Relaxed structures from a DFT study of Sb on P's site at the In core of the 30° Shockley partial in InP (F-43m)

They can include metastable forms and reference structures, such as a clean host or a free molecule. Learned potentials proposed many of the starting structures, and made any amorphous part.

The defect in the dipole's cell (In288P287Sb, charge +1, net moment 1 μB), relaxed in r2SCAN:
576
Lattice="22.3452 -20.4671 0.9988 21.172 20.4671 -0.9253 0 0 16.707" pbc="T T T"
P 13.008 9.781 -0.405
In 27.54 7.229 -0.258
P 27.51 9.781 -0.257
In 15.436 10.625 -0.275
In 29.905 10.645 -0.343
P 15.475 13.19 -0.251
P 17.893 6.389 -0.227
P 25.139 6.376 -0.196
In 20.311 7.229 -0.192
P 20.284 9.784 -0.207
In 22.697 10.63 -0.203
P 22.701 13.186 -0.162
In 17.9 14.044 -0.171
In 25.106 14.038 -0.198
In 25.208 3.823 -0.138
P 17.982 16.604 -0.076
P 25.135 16.592 -0.113
In 20.405 17.47 -0.054
In 15.857 0.442 0.034
In 22.934 0.416 0.022
P 13.52 -0.479 0.14
In 27.987 -2.978 0.233
Sb 32.989 -3.718 0.321
In 13.547 -3.033 0.293
In 11.175 -6.566 0.484
In 32.947 -6.505 0.491
P 11.226 -4.051 0.495
P 8.736 -7.282 0.62
In 6.35 -3.005 0.739
In 35.609 -2.901 0.878
P 6.395 -0.442 0.874
In 4.063 0.471 0.996
P 42.971 -0.438 1.102
In 40.583 0.433 1.166
P 4.408 3.005 1.246
P 35.708 -0.362 1.287
In 6.86 3.833 1.306
P 6.92 6.388 1.422
In 35.962 3.914 1.509
P 9.976 -0.637 1.632
P 35.974 6.456 1.554
In 9.359 7.199 1.619
P 11.891 2.922 1.718
P 33.548 3.146 1.713
In 31.14 7.295 1.699
P 31.129 9.837 1.729
In 11.805 10.633 1.682
In 14.302 3.824 1.844
P 14.245 6.38 1.764
P 28.755 6.402 1.827
P 16.655 9.787 1.825
In 26.308 10.631 1.838
In 28.802 3.848 1.881
P 21.521 6.378 1.903
In 16.668 7.228 1.852
In 23.93 7.226 1.891
P 23.902 9.781 1.882
In 19.075 10.632 1.88
P 19.097 13.191 1.92
P 26.305 13.186 1.876
In 21.512 14.045 1.937
P 19.179 2.977 1.953
P 26.416 2.973 1.956
In 21.59 3.824 1.967
P 21.577 16.603 2.031
In 23.986 17.471 2.002
P 24.169 -0.441 2.109
P 31.284 -0.409 2.072
In 12.244 0.411 2.143
In 19.342 0.428 2.132
In 26.563 0.421 2.075
In 21.946 -16.613 2.248
P 16.943 -0.427 2.184
In 33.553 0.665 2.167
P 19.537 -17.475 2.293
P 22.008 -14.056 2.335
In 24.424 -13.207 2.341
In 21.992 -6.39 2.338
P 21.921 -3.836 2.261
In 17.098 -2.979 2.298
In 24.331 -2.992 2.268
In 17.209 -13.18 2.394
P 17.202 -10.629 2.425
P 24.443 -10.647 2.372
In 19.611 -9.787 2.374
In 26.863 -9.805 2.417
P 19.581 -7.234 2.356
P 26.855 -7.244 2.385
In 14.75 -6.401 2.446
P 14.705 -3.846 2.408
P 29.188 -3.834 2.38
In 29.279 -6.399 2.464
In 9.963 -3.102 2.477
In 31.579 -2.928 2.538
P 31.726 -10.694 2.563
In 12.373 -9.813 2.564
P 12.355 -7.266 2.608
P 34.178 -7.266 2.63
In 7.532 -6.434 2.716
In 36.609 -6.42 2.826
P 7.561 -3.884 2.777
In 7.826 0.43 2.804
P 36.721 -3.855 2.963
In 39.155 -3.011 3.039
P 2.979 -0.437 3.103
P 39.391 -0.455 3.244
In 0.594 0.44 3.164
In 37.035 0.443 3.346
P 8.135 2.93 3.378
P 37.124 3.003 3.572
In 10.592 3.724 3.746
P 10.585 6.307 3.73
In 34.776 7.281 3.661
In 32.344 4.007 3.801
P 32.344 6.526 3.793
In 13.005 7.198 3.841
P 13.016 9.768 3.788
In 29.922 10.662 3.83
In 27.545 7.248 3.916
P 27.521 9.8 3.917
In 15.437 10.631 3.907
P 15.462 13.197 3.934
P 15.524 2.97 3.969
P 30.003 3.017 3.977
In 17.95 3.819 4.026
In 25.205 3.829 4.037
P 17.886 6.376 3.952
P 25.145 6.383 3.978
In 20.305 7.224 3.986
P 20.287 9.782 3.97
In 22.7 10.634 3.974
P 22.718 13.193 4.014
In 17.89 14.036 4.013
In 25.126 14.054 3.978
In 30.073 0.462 4.144
P 22.808 2.972 4.062
P 17.974 16.595 4.13
P 25.195 16.615 4.062
In 20.39 17.464 4.134
P 20.576 -0.437 4.206
P 27.718 -0.447 4.204
In 15.658 0.426 4.235
In 22.966 0.421 4.188
P 23.134 -17.47 4.336
In 25.555 -16.609 4.342
In 20.712 -2.988 4.344
In 18.353 -16.603 4.396
P 25.629 -14.052 4.434
In 20.806 -13.198 4.429
P 23.204 -7.24 4.435
In 18.375 -6.392 4.448
P 18.313 -3.84 4.378
P 25.537 -3.845 4.385
In 27.946 -2.994 4.438
P 13.219 -0.434 4.369
P 18.396 -14.047 4.472
In 28.053 -13.208 4.501
P 20.812 -10.641 4.462
P 28.089 -10.645 4.517
In 16.001 -9.793 4.525
In 23.227 -9.796 4.456
P 15.972 -7.244 4.518
In 25.622 -6.402 4.462
In 13.473 -2.985 4.474
P 13.6 -10.648 4.62
In 30.517 -9.804 4.629
P 30.528 -7.227 4.571
P 32.985 -3.748 4.594
In 11.112 -6.357 4.67
In 32.95 -6.34 4.669
P 11.057 -3.767 4.688
P 8.732 -7.255 4.795
In 6.438 -2.998 4.908
In 35.45 -2.983 5.018
P 6.741 -0.438 4.998
In 4.297 0.43 5.138
P 42.893 -0.442 5.295
In 33.549 0.671 5.317
P 35.798 -0.45 5.417
In 40.512 0.438 5.376
P 4.447 2.985 5.413
In 6.886 3.819 5.463
P 6.933 6.382 5.584
In 35.968 3.919 5.674
P 35.974 6.459 5.74
P 33.56 3.137 5.849
In 9.365 7.206 5.787
In 11.798 10.666 5.844
P 11.841 2.887 5.926
In 31.131 7.307 5.901
P 31.126 9.846 5.911
In 14.274 3.791 6.035
In 28.782 3.866 6.05
P 14.233 6.354 5.951
P 28.746 6.415 6.005
In 16.659 7.215 6.029
P 16.653 9.777 6.001
In 26.306 10.627 6.015
P 19.186 2.976 6.126
P 26.401 2.977 6.133
In 21.595 3.823 6.143
P 21.524 6.377 6.078
In 23.932 7.224 6.066
P 23.901 9.778 6.058
In 19.075 10.624 6.058
P 19.1 13.183 6.095
P 26.299 13.179 6.058
In 21.515 14.042 6.108
P 31.419 -0.401 6.188
P 21.588 16.601 6.201
In 23.995 17.479 6.161
P 16.964 -0.437 6.28
P 24.135 -0.444 6.303
In 19.356 0.426 6.267
In 26.519 0.425 6.278
In 21.935 -16.609 6.432
P 21.909 -3.839 6.45
P 19.523 -17.473 6.478
P 22.002 -14.052 6.513
In 24.417 -13.195 6.52
P 24.445 -10.638 6.547
P 19.576 -7.235 6.542
In 21.988 -6.394 6.52
P 14.705 -3.856 6.533
P 29.245 -3.815 6.535
In 17.096 -2.988 6.452
In 24.316 -2.994 6.457
In 17.21 -13.18 6.575
P 17.2 -10.629 6.611
In 19.61 -9.789 6.556
In 26.867 -9.797 6.597
P 26.861 -7.235 6.562
In 14.755 -6.409 6.604
In 29.284 -6.382 6.639
In 31.673 -2.94 6.607
In 12.103 0.404 6.565
P 31.729 -10.685 6.736
In 12.373 -9.819 6.701
P 12.357 -7.273 6.697
P 34.165 -7.225 6.785
In 7.527 -6.45 6.905
In 9.928 -3.1 6.917
In 36.597 -6.398 7.015
P 7.531 -3.903 6.998
P 36.649 -3.832 7.126
In 39.095 -2.993 7.206
P 3.01 -0.425 7.192
In 7.683 0.449 7.231
In 0.616 0.439 7.282
P 39.283 -0.434 7.442
In 36.894 0.469 7.586
P 8.092 2.968 7.58
P 9.933 -0.628 7.744
P 37.094 3.017 7.757
In 34.759 7.292 7.843
In 10.562 3.746 7.942
P 10.576 6.325 7.907
In 32.343 3.915 7.965
P 32.35 6.463 7.957
In 12.998 7.215 8.012
P 13.009 9.788 7.951
In 29.905 10.647 8.013
P 15.556 2.971 8.142
P 29.983 3.012 8.129
P 17.896 6.387 8.127
In 27.535 7.238 8.102
P 20.288 9.78 8.148
P 27.508 9.788 8.098
In 15.436 10.635 8.078
P 15.467 13.2 8.103
In 30.149 0.47 8.237
P 22.801 2.97 8.245
In 17.967 3.836 8.199
In 25.201 3.826 8.221
P 25.136 6.379 8.159
In 20.314 7.226 8.163
In 22.7 10.628 8.152
P 22.704 13.183 8.192
In 17.894 14.044 8.181
In 25.108 14.036 8.156
P 25.14 16.591 8.24
P 27.767 -0.435 8.344
P 17.969 16.604 8.276
In 20.394 17.472 8.297
P 20.525 -0.432 8.392
In 15.859 0.44 8.388
In 22.925 0.417 8.377
P 23.143 -17.472 8.504
In 25.566 -16.611 8.501
In 20.685 -2.984 8.522
P 13.521 -0.48 8.494
In 18.333 -16.611 8.58
P 25.633 -14.054 8.6
In 20.801 -13.201 8.609
P 20.816 -10.644 8.639
In 23.23 -9.797 8.635
P 23.209 -7.24 8.611
In 18.358 -6.389 8.627
In 25.626 -6.396 8.637
P 18.283 -3.833 8.558
P 25.562 -3.839 8.551
In 13.547 -3.034 8.647
In 27.978 -2.982 8.591
P 18.391 -14.053 8.652
In 28.061 -13.221 8.668
P 28.09 -10.655 8.691
In 15.983 -9.789 8.704
P 15.951 -7.235 8.699
P 30.527 -7.229 8.746
P 32.983 -3.749 8.726
P 13.571 -10.622 8.799
In 30.516 -9.804 8.805
In 11.175 -6.565 8.838
In 32.949 -6.334 8.844
P 11.226 -4.051 8.848
P 8.737 -7.281 8.974
In 6.354 -3.005 9.093
In 35.422 -2.93 9.209
P 6.397 -0.442 9.227
In 4.065 0.472 9.349
P 42.948 -0.434 9.449
In 40.551 0.428 9.513
P 35.612 -0.392 9.621
P 4.411 3.006 9.6
In 6.862 3.836 9.66
P 6.922 6.392 9.775
In 35.924 3.898 9.871
P 35.968 6.445 9.91
P 9.976 -0.638 9.986
P 33.52 3.13 10.039
In 9.361 7.206 9.971
In 11.796 10.669 10.019
P 11.892 2.921 10.071
P 14.248 6.376 10.113
In 31.141 7.293 10.056
P 31.129 9.835 10.083
In 14.303 3.821 10.196
In 28.806 3.848 10.24
P 28.755 6.402 10.178
In 16.669 7.229 10.204
P 16.657 9.788 10.175
P 23.904 9.78 10.239
In 19.077 10.632 10.232
In 26.309 10.632 10.197
P 26.306 13.186 10.231
P 31.256 -0.447 10.335
P 19.181 2.976 10.309
P 26.417 2.974 10.309
In 21.591 3.823 10.326
P 21.523 6.377 10.26
In 23.932 7.225 10.25
P 19.097 13.191 10.27
In 21.512 14.045 10.287
In 26.554 0.421 10.424
P 21.581 16.603 10.374
In 23.989 17.471 10.351
P 16.945 -0.427 10.54
P 24.16 -0.441 10.461
In 12.244 0.411 10.497
In 19.344 0.427 10.49
P 19.527 -17.48 10.648
In 21.937 -16.616 10.602
P 21.91 -3.839 10.612
In 24.316 -2.993 10.615
P 22.004 -14.059 10.688
In 24.421 -13.209 10.694
P 24.442 -10.65 10.725
In 19.607 -9.791 10.728
P 19.578 -7.237 10.71
P 26.851 -7.248 10.737
In 21.988 -6.393 10.691
P 29.22 -3.837 10.705
In 17.097 -2.98 10.653
In 31.64 -2.954 10.722
In 33.502 0.663 10.668
In 17.2 -13.186 10.75
P 17.199 -10.634 10.778
In 26.863 -9.808 10.77
In 14.75 -6.401 10.801
In 29.271 -6.397 10.812
P 14.705 -3.846 10.762
In 9.964 -3.102 10.831
P 31.728 -10.685 10.915
In 12.372 -9.813 10.919
P 12.354 -7.265 10.963
P 34.165 -7.221 10.96
In 7.534 -6.435 11.072
P 7.562 -3.885 11.132
In 36.6 -6.399 11.183
In 7.827 0.431 11.157
P 36.66 -3.836 11.28
In 39.111 -3.007 11.371
P 2.973 -0.436 11.452
In 0.585 0.439 11.508
P 39.366 -0.456 11.59
In 36.979 0.382 11.696
P 8.136 2.93 11.731
P 37.097 2.965 11.918
In 34.772 7.28 12.014
In 10.593 3.724 12.099
P 10.585 6.307 12.081
P 32.344 6.52 12.147
P 13.018 9.767 12.112
In 32.373 3.995 12.156
In 13.005 7.198 12.182
In 29.925 10.657 12.186
P 15.525 2.97 12.323
P 30.023 2.996 12.309
P 17.886 6.376 12.305
P 25.15 6.38 12.334
In 20.305 7.225 12.341
In 27.552 7.242 12.275
P 20.286 9.783 12.323
P 27.523 9.795 12.274
In 15.436 10.635 12.253
In 22.699 10.635 12.329
P 15.461 13.2 12.28
In 25.125 14.055 12.332
In 30.09 0.429 12.441
P 22.814 2.971 12.42
In 17.95 3.819 12.38
In 25.214 3.825 12.395
P 22.717 13.194 12.366
In 17.889 14.039 12.36
P 17.977 16.597 12.446
P 25.195 16.616 12.414
P 27.717 -0.448 12.544
In 22.975 0.42 12.548
In 20.391 17.466 12.471
P 20.582 -0.436 12.564
In 15.658 0.426 12.59
P 23.132 -17.472 12.687
In 18.319 -16.621 12.745
In 25.553 -16.61 12.694
P 25.529 -3.851 12.72
P 18.313 -3.839 12.734
In 20.713 -2.988 12.7
In 27.934 -2.996 12.747
P 13.22 -0.435 12.723
P 18.388 -14.06 12.824
P 25.628 -14.053 12.787
In 20.797 -13.205 12.782
P 20.809 -10.647 12.814
In 23.223 -9.801 12.809
P 23.2 -7.244 12.787
In 18.375 -6.392 12.802
In 25.618 -6.406 12.814
P 32.989 -3.727 12.843
In 13.474 -2.985 12.829
In 28.053 -13.209 12.854
P 28.089 -10.646 12.87
In 16.001 -9.793 12.878
P 15.973 -7.244 12.871
P 30.531 -7.226 12.917
P 13.6 -10.648 12.974
In 30.519 -9.802 12.984
In 11.112 -6.357 13.025
In 32.947 -6.317 13.016
P 11.057 -3.767 13.043
P 8.733 -7.258 13.151
In 6.437 -2.997 13.261
In 35.456 -2.963 13.381
P 6.738 -0.438 13.35
In 4.294 0.43 13.488
In 33.586 0.664 13.475
P 42.89 -0.441 13.642
In 40.506 0.435 13.717
P 35.829 -0.46 13.832
P 4.446 2.983 13.765
In 6.884 3.817 13.816
P 6.931 6.378 13.937
In 35.953 3.913 14.017
P 35.978 6.456 14.089
In 9.364 7.201 14.138
P 33.568 3.109 14.212
In 11.808 10.638 14.176
P 11.84 2.887 14.279
P 14.231 6.356 14.298
In 31.14 7.296 14.257
P 16.65 9.778 14.35
P 31.129 9.838 14.268
In 14.273 3.793 14.386
In 28.811 3.84 14.389
P 21.524 6.377 14.432
P 28.756 6.396 14.358
In 16.657 7.217 14.379
In 23.934 7.224 14.42
P 23.901 9.778 14.413
In 19.072 10.628 14.409
In 26.307 10.625 14.368
P 19.098 13.187 14.445
P 26.298 13.178 14.412
P 31.435 -0.321 14.511
P 19.187 2.977 14.48
P 26.42 2.971 14.489
In 21.597 3.823 14.497
In 21.513 14.045 14.46
P 21.584 16.604 14.546
In 23.992 17.48 14.512
P 16.966 -0.436 14.635
In 19.359 0.427 14.622
In 26.548 0.419 14.632
In 31.56 -2.846 14.742
P 24.157 -0.443 14.662
P 19.517 -17.475 14.822
In 21.928 -16.611 14.779
P 21.918 -3.837 14.803
In 17.098 -2.987 14.808
In 24.328 -2.994 14.806
P 22 -14.054 14.864
In 17.21 -13.18 14.925
In 24.414 -13.198 14.871
P 24.441 -10.641 14.9
In 19.611 -9.787 14.909
In 26.863 -9.8 14.948
P 19.579 -7.233 14.895
P 26.859 -7.239 14.914
In 21.99 -6.392 14.873
P 14.707 -3.855 14.888
P 29.194 -3.824 14.85
In 12.102 0.404 14.918
P 17.202 -10.629 14.963
In 14.756 -6.409 14.958
In 29.285 -6.39 14.981
P 31.73 -10.693 15.088
In 12.373 -9.82 15.054
P 12.358 -7.273 15.051
P 34.181 -7.263 15.107
In 7.527 -6.45 15.259
In 9.927 -3.1 15.271
In 36.604 -6.405 15.371
P 7.529 -3.904 15.352
P 36.71 -3.841 15.458
In 39.139 -2.995 15.537
P 3.009 -0.425 15.544
In 0.615 0.439 15.63
In 7.681 0.448 15.584
P 39.33 -0.439 15.81
In 36.955 0.488 15.917
P 8.09 2.967 15.934
P 9.932 -0.628 16.096
P 37.111 3.033 16.099
In 34.763 7.293 16.188
In 10.56 3.745 16.296
In 32.367 3.903 16.304
P 10.575 6.323 16.261
P 32.359 6.454 16.321
In 12.998 7.21 16.364
P 15.554 2.975 16.496
P 30.003 3.01 16.495
In 30.188 0.467 16.594
P 22.806 2.968 16.597
In 17.965 3.838 16.551
P 20.532 -0.431 16.746
P 27.801 -0.431 16.716
P 23.139 -17.473 16.852
In 18.347 -16.602 16.928
In 25.561 -16.616 16.852
P 18.29 -3.831 16.912
P 25.571 -3.836 16.906
In 20.695 -2.983 16.876
P 25.625 -14.061 16.952
P 18.398 -14.046 17.003
In 20.806 -13.197 16.962
In 28.053 -13.234 17.021
P 28.074 -10.672 17.044
P 20.819 -10.64 16.992
In 23.232 -9.794 16.988
P 23.214 -7.237 16.965
In 18.361 -6.387 16.98
In 25.632 -6.394 16.991
In 15.985 -9.788 17.055
P 30.497 -7.271 17.098
P 15.953 -7.234 17.052
P 13.574 -10.622 17.152
In 30.498 -9.838 17.158
